Calculations on the mercury thorium vanadium oxide HgThV$_{2}$O$_{8}$ [No. 119] with HSE06 yield a computed band-gap energy of 4.19 eV.

Calculations on the rubidium iodide RbI$_{2}$ [No. 123] with HSE06 yield a computed band-gap energy of 2.23 eV.

Calculations on the cesium zinc vanadium oxide CsZnVO$_{4}$ [No. 33] with HSE06 yield a computed band-gap energy of 5.35 eV.

With HSE06, we obtain for the calcium tin arsenide CaSnAs$_{2}$ [No. 140] a computed band-gap energy of 0.27 eV.

Calculations on KGeI3 [R-3] with optB86b-vdW yield a computed band-gap energy of 2.68 eV.

Calculations on cubic indium oxide with DD-r2SCANH with spin-orbit coupling yield a computed band-gap energy of 3.50 eV. When it is measured, the optical gap is 3.75 eV (cubic bixbyite).

Calculations on AlTaN2 [P63/mmc] with HSE06 yield a computed band-gap energy of 1.63 eV.

Calculations on Np$_{2}$N$_{2}$Se [No. 164] with r2SCAN yield a computed band-gap energy of 0.62 eV.